Computed values

Task: estimate the DD-PBE0 on HSE06 geometries result for the Cu_i–Y_Hf pair in monoclinic HfO2 (space group P2_1/c, no. 14) (charge +1, spin 1/2, about C1 symmetry, nucleus: O with 1 Cu at 1.91 Å, 2 Hf at 2.10 to 2.18 Å and 1 Y at 2.26 Å, 1.91 Å from the atom with the most spin).
Answer: ¹⁷O A_iso -38.7 MHz, anisotropic ¹⁷O hyperfine coupling constant b (A∥ = a + 2b) -16.7 MHz, ¹⁷O quadrupole coupling constant -3.92 MHz and N↑ − N↓ in the atom's Voronoi cell 0.093 electrons

Q: What does ωB97M-V/SMD//B3LYP-D4 with no outer waters give for aqueous [Ce(NCS)(H2O)7]²⁺ (dodecahedral, doublet, ligand bound by 1 N; ligand, in any protonation state: thiocyanate)?
A: The HOMO energy is -8.712 eV, the orbital energy of the possibly diffuse LUMO is 0.198 eV, the solvation energy ΔE_solv in implicit solvent is -1014.6 kJ/mol and the dipole moment μ about the centre of mass is 23.07 D.

Q: What does ωB97M-V//ωB97X-D3(BJ) give for the reactant complex of the gas-phase oxidative addition Ir(hfac)(CO)2 + N2H4 → Ir(hfac)(NH2)2(CO)2 (singlet; hfac: hexafluoroacetylacetonate) (remark: not checked against measurements)?
A: The H(298 K) − ΣH(free reactants, 298 K) is -37.2 kJ/mol.

Q: What does B3LYP-D4/C-PCM with no outer waters give for [WO2(C3H3O4)2(OH)]⁻ in aqueous solution (distorted octahedral, singlet, ligand bound by 3 carboxyl O, protonated at carboxyl O ×2; ligand, in any protonation state: malonate)?
A: The bond length r(O-H) at the H bearing the most positive charge is 0.979 Å, the ZPE correction is 400.7 kJ/mol and the number of atoms directly bonded to the tungsten atom is 6.

Q: What does binary-encounter-Bethe (BEB) theory on Hartree-Fock orbitals with an ωB97M-V threshold give for gaseous WOCl4(py) (name: tetrachlorooxo(pyridine)tungsten) (remark: not checked against measurements)?
A: The ⟨σ_ion v⟩ for Maxwellian electrons at kT_e = 2 eV is 3.9e-16 m³/s, the ⟨σ_ion v⟩ for Maxwellian electrons at kT_e = 3 eV is 3.9e-15 m³/s, the ⟨σ_ion v⟩ for Maxwellian electrons at kT_e = 5 eV is 3e-14 m³/s and the ⟨σ_ion v⟩ for Maxwellian electrons at kT_e = 10 eV is 1.7e-13 m³/s.

Q: What does LAK ΔSCF on r2SCAN geometries give for an In atom (with a share of the trapped electrons; neighbours O at 2.11, 2.21, 2.27 and 2.59 Å; H at 2.08 Å; nearest metal In at 2.84 Å; 1.55 Å from the defect) at an O vacancy holding one H (charge -1; as H on metal; the missing O was bonded to 2 In and 1 Zn; nearest metals In at 1.5 Å, In at 1.8 Å, Zn at 2.1 Å, Ga at 3.3 Å and Zn at 3.5 Å) in amorphous InGaZnO4 of low density (5.24 g/cm³) (remark: not checked against measurements; a learned potential made the glass; it may ionize in a larger cell; metals trap two of the electrons, and in HSE06 such forms are almost never as stable as charge +1; without the cell's charged background, about 0.2 eV higher per unit of positive charge)?
A: The indium 3d core-level binding energy minus its mean value in the film without defects is -0.26 eV.

Q: What does DD-PBE0 on HSE06 geometries give for the Mg_Al–Ge_Al pair in alpha-Al2O3 (charge -1, spin 1/2, about C3 symmetry, nucleus: Al with 6 O at 1.83 to 1.99 Å, 2.83 Å from the atom with the most spin, mean of 3 alike) (remark: this charge is never the stable one; the isotropic part lacks core polarization)?
A: The isotropic hyperfine parameter a for ²⁷Al is -4.48 MHz and the axial part b of the aluminum-27 hyperfine interaction (A∥ = A_iso + 2b) is 0.49 MHz.

Task: estimate the rev-vdW-DF2//r2SCAN+rVV10 result for the etch step (*C)2CH2 + H(g) → (*C)CH3 + *C• (H• breaking the C-C back bond; once the site has reacted with 1 H2) on diamond(111) with a full monolayer of H on the top C atoms, one each (0.88 nm² cell) (remark: r2SCAN+rVV10 missed its lab check on barriers; its electronic state is in doubt; semilocal DFT tends to lower or remove radicals' barriers).
Answer: barrier height for the reverse reaction 2.15 eV

Q: What does r2SCAN+rVV10 give for AlN (wurtzite), Fe content 4.17% of cation sites (stress-free, one quasi-random Al46Fe2N48 cell, uniform polarization reversal through the layered hexagonal structure) (remark: this method missed its lab check; real films switch at far lower fields)?
A: The E_c,int from the path's maximum slope, forward direction is 31.3 MV/cm and the backward-switching intrinsic E_c, from the steepest gradient of the energy–polarization path is 31.3 MV/cm.

Q: What does HSE06 ΔSCF on r2SCAN+rVV10 geometries give for a C atom (bonded to 3 H and C; one of 4 alike) of intact adsorbed SiH3(NiPr2) on bare anatase TiO2(101) (coverage 0.86 per nm²) (remark: its lab check passed, but had no case like this)?
A: The C 1s core ionization energy (relative to the vacuum level of the surface with no adsorbate, calibrated using one experimental peak) is 290.14 eV.

Task: estimate the transition-state theory on rev-vdW-DF2//r2SCAN+rVV10 result for the etch step (*Ge)GeF3 + HF(g) + H2O(g) → *GeH + GeF4(g) + H2O(g) (HF breaking the last Ge-Ge back bond, with H2O as the proton's relay; once the site has reacted with 2 HF) on Ge(111) surface with each topmost Ge atom bonded to one H atom (1.25 nm² cell) (remark: r2SCAN+rVV10 missed its lab check on barriers; a barrierless path may exist; a lower path may exist; other bonds change too; the products lie above the transition state).
Answer: common logarithm of the rate coefficient in s⁻¹ for crossing the barrier from the adsorbed state at 25 °C -18.7, common logarithm of the rate coefficient in s⁻¹ for crossing the barrier from the adsorbed state at 250 °C -5.7 and common logarithm of the rate coefficient in s⁻¹ for crossing the barrier from the adsorbed state at 600 °C 1.2

Task: estimate the RPBE ΔSCF on r2SCAN+rVV10 geometries result for a surface Ni atom (bonded to 9 Ni, and to N of the adsorbate; 0.1 Å above the adsorbate-free surface's top heavy atom; one of 4 alike) beside the adsorbed product of the step N2H4 → NH2* + NH2* (N2H4 dissociates at its N-N bond) on bare Ni(111) (coverage 1.20 per nm²) (remark: the product may have lower forms; about the mean of a spin-split line).
Answer: nickel 2p3/2 core-electron binding energy shift (ΔCEBE) from the same level in the substrate 0.10 eV

Task: estimate the HSE06 on r2SCAN geometries result for an extra Co atom in amorphous Si4O5N2 (charge +3, Fermi level at mid-gap, mean over cells' lowest sites) (remark: not checked against measurements; a learned potential made the glass; charge or spin leaves the guest in some cells; an electronic state is unsure).
Answer: E_sol vs. isolated Co atom 2.86 eV

Task: estimate the r2SCAN+rVV10 result for the reaction Si-O + HCl → Si-Cl + H-O of one molecule with one Si-O bond in a-Si4O5N2 (at one 1.63 Å bond picked for a low transition state, with the attacked Si bonded to 3 O and 1 N, and the leaving O to 2 Si at an angle of 131° to the bond, before the molecule comes) (remark: a learned potential made the glass).
Answer: Bader charge on Si at the site of attack 3.22 e and Bader charge of the leaving oxygen -1.63 e

Q: What does TASK give for an interfacial N dangling bond backed by three Ga, with F added, in SiO2 on the polar faces of GaN (1.1 Å into the GaN from interface 2, the N face, (000-1), of GaN against SiO2) (remark: one site in one model; a lower structure may be missing; the passivant doesn't stay bonded at the defect; the defect moves or rebonds away from this site; the same calculation in HSE06 missed its lab check)?
A: The thermodynamic charge transition level ε(0/-2) referenced to the GaN valence band maximum is 1.77 eV.

Q: What does LDA give for monoclinic ZrO2 (P21/c) alloyed with Sc and W at 12.5% and 6.25% of the metal sites, respectively (stress-free, one quasi-random Zr26Sc4W2O64 cell) (remark: not checked against measurements)?
A: The smallest of the three pseudocubic lattice parameters is 5.059 Å, the intermediate pseudo-cubic cell parameter is 5.159 Å and the largest pseudocubic lattice parameter is 5.210 Å.